Calculated properties

Cu2O(100) with 5.6 bridging OH/nm² (model of native copper oxide), bis(acetylacetonato)dioxomolybdenum adsorbed, 1.43 nm² cell by r2SCAN+rVV10 (remark: crowded by its periodic images) → shortest distance from the molecule's O to the surface's Cu 2.10 Å, shortest distance from the molecule's O to the surface's H 1.92 Å, elongation of the molecule's most stretched Mo-O bond on adsorption 6 %, net Bader charge of the adsorbed molecule -0.46 e
bare Cu(100), Mo(CO)6 adsorbed, 1.01 nm² cell by r2SCAN+rVV10 → shortest distance from the molecule's O to the surface's Cu 2.89 Å, net Bader charge of the adsorbed molecule -0.09 e